r²SCAN predicts that the (101) surface of Mn2Fe2Co3 (space group I4/mmm) (8.2 Å film) has a nearest-neighbor distance averaged over all atoms of 2.413 Å, a slab thickness d between the centres of the outermost atoms of 8.079 Å and a minimum nearest-neighbour distance of 2.287 Å.